First-principles data

With r2SCAN+rVV10, we obtain for one H2 molecule in vitreous LaAlO3 (at one cell's lowest site, centred 2.38 Å from the nearest atom of the undisturbed glass, closest contact H to O 2.18 Å) (remark: not checked against measurements; a learned potential made the glass; a lower site may be missing) an energy of solution from the gas phase (negative if energetically favourable) of 0.06 eV and a ΔZPE of dissolution of 0.17 eV.

Calculations on Rh(CH2CHCH2)3 adsorbed on Rh(211) already carrying 7.3 CO adsorbates per square nanometre (1.78 nm² cell) with rev-vdW-DF2 (remark: this method missed its lab check on clean surfaces; an adsorbed state may be short-lived; it may split as it lands; it binds differently on the clean surface) yield a weakening of adsorption relative to the clean surface (positive if weaker) of 1.77 eV.